Simulation summary

Compound  Symmetry  Theory  Remark  Result
orthorhombic Ba3Ti2S7  Cmmm, No. 65  r2SCAN+rVV10  -  mean Bader basin volume V_Bader of Ba 26.3 Å^3; mean Bader basin volume V_Bader of Ti 8.7 Å^3; mean Bader basin volume V_Bader of S 26.8 Å^3
orthorhombic Cu3Co4ZrO12  Immm, No. 71  r2SCAN+U  -  nearest-neighbour Cu–O distance 1.86 Å; nearest-neighbour Co–O distance 1.87 Å; nearest-neighbour Zr–O distance 2.37 Å
cubic VFe3  Fm-3m, No. 225  DFT-r2SCAN  -  reflectivity at 450 nm 52 %; reflectivity at 550 nm 57 %; reflectivity at 633 nm 50 %; reflectivity at 650 nm 49 %
tetragonal Ca3AgGa2  P4/mmm, No. 123  DFT-r2SCAN  metallic, and in good metals electrons carry most of the heat  electronic thermal conductivity at 300 K from the Wiedemann–Franz law (PBEsol) 25 W/mK; B/G 1.59; longitudinal sound velocity 4.30 km s⁻¹; S-wave velocity V_S 2.51 km s⁻¹; v_m 2.78 km s⁻¹; Debye temperature T_D 285 K; amorphous limit of the lattice thermal conductivity 0.61 W/mK